Simulation summary

At the transition-state theory on rev-vdW-DF2//r2SCAN+rVV10 level, the reaction Ru(tmm)(CO)3 → Ru(tmm)(CO)2* + CO (Ru(tmm)(CO)3 = tricarbonyl(trimethylenemethane)ruthenium) at a full inhibitor layer of 1,3-diisopropylimidazol-2-ylidene (bound by IiPr + H* → C9H17N2*; 0.7 per nm²) on methylated amorphous SiO2 with 2.8 Si-CH3/nm² and 1.4 OH/nm² (model of SiOCH) (1.45 nm² cell, gas at 10 Pa) (remark: not checked against measurements; from a constrained structure, not a true saddle; one patch of a glass that a learned potential made; the slab may have a lower form; with estimated vibrations) shows a log10 of the net turnover frequency in s⁻¹ at 150 °C, neglecting competing reactions of -26.8, a log10 of the net turnover frequency in s⁻¹ at 250 °C, neglecting competing reactions of -21.8 and a log10 of the net turnover frequency in s⁻¹ at 350 °C, neglecting competing reactions of -18.3.
At the transition-state theory on HSE06-D3(BJ)//r2SCAN+rVV10 level, the reaction acetone → acetone* (bound by its C and its O) on amorphous HfO2 surface with an OH density of 6.7 nm⁻² (1.19 nm² cell, gas at 10 Pa) (remark: r2SCAN+rVV10 missed its lab check on sticking probabilities; one patch of a glass that a learned potential made; the product can fall back, so it assumes a further step that takes 1 s; with estimated vibrations) shows a log10 of the net turnover frequency in s⁻¹ at 150 °C, neglecting competing reactions of -8.8, a log10 of the net turnover frequency in s⁻¹ at 250 °C, neglecting competing reactions of -10.1, a log10 of the net turnover frequency in s⁻¹ at 350 °C, neglecting competing reactions of -10.9 and a log10 of the net turnover frequency in s⁻¹ at 450 °C, neglecting competing reactions of -11.5.
According to transition-state theory on optB88-vdW//r2SCAN+rVV10, the reaction SiH3(NiPr2) → SiH2(NiPr2)* + H* (SiH3(NiPr2) = (diisopropylamino)silane) at a full inhibitor layer of butanethiol (bound by BuSH → C4H9S* + ½ H2; 6.1 per nm²) on clean tungsten (110) surface (1.48 nm² cell, gas at 10 Pa) (remark: not checked against measurements; from a constrained structure, not a true saddle; the final products' energy is unknown; with estimated vibrations) has a log10 of the net turnover frequency in s⁻¹ at 150 °C, neglecting competing reactions of -67.9, a log10 of the net turnover frequency in s⁻¹ at 250 °C, neglecting competing reactions of -55.3 and a log10 of the net turnover frequency in s⁻¹ at 350 °C, neglecting competing reactions of -46.6.